DFT results

a dangling bond on an N atom bonded to two Si atoms close to the interface of nitrided SiO<sub>2</sub> with Si(110) (0.2 Å into the Si from interface 2) was studied in HISS (remark: one site in one model; one charge is only metastable; the defect moves or rebonds away from this site; the same calculation in HSE06 failed its lab check), where its (0/-1) charge transition level above the Si VBM equals 1.70 eV.